First-principles data

## the reaction MoBr4(g) + 2 HCOOH(g) → Mo(s) + 2 CO2(g) + 4 HBr(g)
CCSD(T) with measured sublimation enthalpies results
reaction enthalpy at 298 K: -0.43 eV

## gas-phase reaction Al(CH3CH(CH3)O)(CH3)2 + SiF(OH)(OSiH3)2 → Al(OSiF(OSiH3)2)(CH3)2 + CH3CH(CH3)OH, second reactant: a molecular model of a silanol beside a fluoride; surface modeled: silica
PW6B95-D3(BJ)//ωB97X-D3(BJ) results
remark: not checked against measurements; the pair has a much lower bound form, so the molecule may stay on the site instead; the new group bends back onto the metal, which a surface may not allow
reaction enthalpy at 298 K: -37.5 kJ/mol

## Gd/Nb co-substituted Pca2₁ ZrO2 (Gd on 6.25% of cation sites, Nb on 6.25% of cation sites), fully relaxed, one Zr28Gd2Nb2O64 SQS, uniform switching through the tetragonal P4_2/nmc structure
DFT-LDA results
remark: the same calculation in r2SCAN+rVV10 missed its lab check; real films switch at far lower fields
intrinsic coercive field from the path's steepest slope (forward): 8.6 MV/cm
intrinsic coercive field from the path's steepest slope (backward): 9.3 MV/cm

## reaction GeCl⁺(g) → Ge(g) + Cl⁺(g)
ωB97M-V//ωB97X-D3(BJ) results
remark: not checked against measurements; an atom's spin-orbit lowering may be too small
dissociation energy at 0 K: 9.75 eV

## partially Br-substituted Si(100)-(2×1):H (one H per dimer atom, 3.4 H nm⁻² exchanged for Br), removal of one surface atom as SiBr(g), 1.18 nm² surface cell
rev-vdW-DF2//r2SCAN+rVV10 results
remark: not checked against measurements; an upper bound
removal energy (at the easiest site found, with any ligands taken from the surface): 5.92 eV

## fluorosilicate glass (SiOF) with 7 atomic percent fluorine (model composition Si36F8O68), reaction Si-F + H2 → Si-H + HF of one molecule with one Si-F bond, at one 1.58 Å bond picked as typical, with the attacked Si bonded to F at 1.58, O at 1.61, O at 1.61 and O at 1.61 Å, and the leaving F to 1 Si, at the transition state
r2SCAN+rVV10 results
remark: the glass is a bond-switching model
imaginary wavenumber with the rest of the glass held still: 870 cm-1
distance from the attacked Si to the leaving F: 1.92 Å
distance from the attacked Si to the molecule's attacking H: 1.66 Å
distance from the molecule's attacking H to the transferred H: 1.00 Å
distance from the leaving F to the transferred H: 1.18 Å

## substitutional N at the O site in a-InGaZnO with In:Ga:Zn = 3:2:1, O site, originally CN = 4 with r(Ga–O) = 1.85, 1.97 Å and r(In–O) = 2.25, 2.63 Å
DD-PBE0 results
remark: a learned potential made the glass; not checked against measurements, and a related check on crystals missed; a single hole may be bound too weakly; one site in one model
transition level below conduction band (+1/0): 1.65 eV
transition level above valence band (+1/0): 1.70 eV

## the gas-phase dissociative ionization e⁻ + ZnPh2 → ZnPh + Ph⁺ + 2 e⁻
PBE0-D3(BJ)//ωB97X-D3(BJ) results
remark: not checked against measurements
thermochemical threshold energy at 0 K: 11.66 eV

## InGaZnO4 in a low-density amorphous state at 5.24 g/cm³, In atom (bonded to 5 O; 3.60 Å from the defect) at an O vacancy (charge +2; the missing O was bonded to 2 In, 1 Ga and 1 Zn; nearest metals Zn at 1.9 Å, Ga at 2.0 Å, In at 2.3 Å, In at 3.1 Å and In at 3.6 Å)
DFT (r2SCAN) results
remark: such values missed their lab check, which had only other elements; a learned potential made the glass; includes a lasting rearrangement of the glass
quadrupole coupling C_Q of ¹¹⁵In: 173 MHz
field-gradient asymmetry η: 0.88

## elementary step SiClN(CH3)2* + * → SiN(CH3)2* + Cl* on CoSi2(111) with Si termination
RPBE//rev-vdW-DF2 results
remark: not checked against measurements
reaction energy (each species adsorbed separately): -0.01 eV

## amorphous In-Zn oxide (In:Zn = 1:3), In atom (bonded to 5 O; 3.80 Å from the defect) at an O vacancy (charge +2; the missing O was bonded to 4 Zn; nearest metals Zn at 2.4 Å, Zn at 2.5 Å, Zn at 2.5 Å, Zn at 2.6 Å and Zn at 2.8 Å)
LAK on r2SCAN geometries results
remark: such values missed their lab check, which had only other elements; a learned potential made the glass
quadrupole coupling C_Q of ¹¹⁵In: 159 MHz

## cluster of 6 Pt atoms on Cu(100), lowest-energy 2D structure, lying flat
r2SCAN+rVV10 results
shortest Pt-Pt distance within the cluster: 2.58 Å
shortest distance to a surface Cu atom: 2.48 Å
net Bader charge on the cluster: -1.92 e
net Hirshfeld spin moment on the cluster: 0.0 μB
adhesion energy against the free cluster frozen in this shape (positive if bound): 16.66 eV

## single gas-phase pair of neutral Fe and Os atoms, lowest-lying state found, measured from the free-atom dissociation limit
scalar-relativistic Hartree-Fock results
remark: not checked against measurements
interaction energy (0.3 Å apart): 10795.6 eV
interaction energy (0.35 Å apart): 7146.9 eV
interaction energy (0.4 Å apart): 4829.9 eV
interaction energy (0.45 Å apart): 3370.4 eV
interaction energy (0.5 Å apart): 2418.9 eV
interaction energy (0.6 Å apart): 1306.7 eV

## GaN, complex of a vacancy on the Ga sublattice and a Sc substitutional on Ga (VGa–ScGa), spin state with total moment 2 μB for defect charge -1 and 1 μB for defect charge -2
DFT (r2SCAN) results
remark: such barriers missed their lab check, and real ones can be far lower
classical capture barrier from the configuration-coordinate curves (electron capture at charge -1): 0.51 eV
Marcus capture barrier (electron capture at charge -1): 0.28 eV
Marcus capture barrier (hole capture at charge -2): 0.57 eV

## reaction TaNI* + H* → TaN* + HI* on N-terminated ε-TaN(10-11)
harmonic transition-state theory on r2SCAN+rVV10//rev-vdW-DF2 results
remark: the same calculation in rev-vdW-DF2 missed its lab check on barriers; may include the slab's own magnetism; only an estimate, as no saddle converged
log10 of the forward rate constant in s⁻¹ (200 °C, per site at unit coverages): -16.2
log10 of the forward rate constant in s⁻¹ (300 °C, per site at unit coverages): -11.2
log10 of the forward rate constant in s⁻¹ (400 °C, per site at unit coverages): -7.8
log10 of the backward rate constant in s⁻¹ (300 °C, per site at unit coverages): 11.2

## monoclinic ZrO2 [P21/c], La on Zr's site next to interstitial H, charge -2, C1 symmetry, local vibrational mode: the highest of 3
RPBE at r2SCAN's lattice results
harmonic wavenumber (72-site cell, one k-point): 1249 cm-1

## SiO2 (amorphous, 4.1 surface OH per nm²), Si atom (in C5H15N2Si; bonded to 2 N and C, and to O of the surface) of the adsorbed product of the step O-H* + SiMe2(NMe2)2 → O-SiMe(NMe2)2* + CH4, areal coverage of 0.69 per square nanometer
r2SCAN on r2SCAN+rVV10 geometries results
remark: one small patch, and a learned potential made the glass; the surface is metastable, as it has a lower form; the product may have lower forms
Bader charge of Si (ground state): 3.04 e
Bader charge of Si (with the core hole, counting its charge): 2.84 e
adsorbate's gain of Bader electrons with the core hole (which overstates the charge transfer): 0.20

## [Fe(C6H5O7)(H2O)3]⁻(aq), octahedral, quintet, ligand bound by 1 alcohol OH and 2 carboxyl O, protonated at coordinated alcohol O; ligand, in any protonation state: citrate
ωB97M-V/SMD//B3LYP-D4 with no outer waters results
HOMO energy: -8.228 eV
LUMO energy (may be a diffuse state): 0.619 eV
continuum solvation energy: -474.4 kJ/mol
dipole moment (about the center of mass): 25.88 D

## planar-constrained hexagonal h-Ga0.75Sc0.25N with 4.17% of the cations replaced by In, unstressed, disorder represented by a single Ga34Sc12In2N48 quasirandom cell
HSE06 on r2SCAN+rVV10 geometries results
remark: not checked against measurements
highest filled level relative to the wurtzite phase's (aligned at the anions): 0.76 eV
lowest empty level relative to the wurtzite phase's (aligned at the anions): -0.01 eV

## clean Co(0001), reaction Ru(tmm)(CO)3 → Ru(tmm)(CO)2* + CO* (Ru(tmm)(CO)3 = tricarbonyl(trimethylenemethane)ruthenium) at a full inhibitor layer of aniline (bound by aniline → C6H6N* + ½ H2; 2.0 per nm²), less one molecule per cell,, surface cell area 1.47 nm², p = 10 Pa
transition-state theory on r2SCAN+rVV10 results
remark: not checked against measurements; from a constrained structure, not a true saddle; with estimated vibrations
log10 of the net rate per site in s⁻¹, ignoring competing reactions (150 °C): 4.2
log10 of the net rate per site in s⁻¹, ignoring competing reactions (250 °C): 4.2
log10 of the net rate per site in s⁻¹, ignoring competing reactions (350 °C): 4.1

## antipolar orthorhombic (Pbca) ZrO2 with Y on 6.25% of the cation sites and F on 3.12% of the anion sites, stress-free, one quasi-random Zr30Y2O62F2 cell
r2SCAN+rVV10 results
volume per cation site: 34.02 Å³

## crystalline AgCl [Fm-3m], etch reaction AgCl(s) + SMe2(g) → AgCl(SMe2)(g)
RPBE//r2SCAN+rVV10 results
remark: only r2SCAN+rVV10 has a lab check's verdict
overall reaction energy per atom removed: -0.08 eV

## reaction Ru(EtCp)2* + O* → Ru(cyclo[C(CHCH3)CHCHCHCH])(EtCp)* + OH* on Ru(0001) precovered with 7.5 O per nm², surface cell area 1.59 nm²
RPBE//rev-vdW-DF2 results
activation barrier from the separately adsorbed reactants: 2.01 eV

## second intermediate in the aqueous cleavage of the Ti-N bond of Ti(OH)3-NHTi(OH)3 (a cluster model of the oxidised surface of a nitride of Ti) by H2SO4, 3 further explicit waters, etchant at 1 mol/L, its parts already together, a path on which the metal first binds the new group; at this point: with the bond whole and a new group other than water on the metal
ωB97M-V/SMD//B3LYP-D4 results
Ti-N Wiberg bond order (bond to the leaving group): 0.52
intrinsic atomic orbital charge on the central Ti: 1.46 e
intrinsic atomic orbital charge on the leaving N: -0.91 e